{"formula": "orthorhombic BaK2I4", "sg": "No. 55", "xc": "r2SCAN+rVV10", "cell volume per atom [Å³/atom]": 46}
{"formula": "tetragonal AuCuLi2O4", "sg": "No. 136", "xc": "DFT (r2SCAN)", "ε∞ (r2SCAN)": 5.74}
{"formula": "rhombohedral V2GaCl7", "sg": "No. 148", "xc": "r2SCAN+rVV10", "ΔEf [eV/atom]": -1.6}
{"formula": "tetragonal CuPd2Co2", "sg": "No. 92", "xc": "DFT (r2SCAN)", "ΔEf [eV/atom]": 0.0}
{"formula": "delafossite CoAgO2", "sg": "No. 166", "xc": "DFT (r2SCAN)", "magnetization M [μ_B/atom]": 0.0}
{"formula": "MnScO3", "sg": "R3", "xc": "r2SCAN+U", "theoretical lowest direct bandgap [eV]": 2.39}
{"formula": "monoclinic Sb2C6PF9", "sg": "No. 6", "xc": "r2SCAN+rVV10", "ΔEf [eV/atom]": -1.6}
{"formula": "trigonal Gd4O5Se", "sg": "No. 164", "xc": "DFT (r2SCAN)", "magnetization M [μ_B/atom]": 0.0}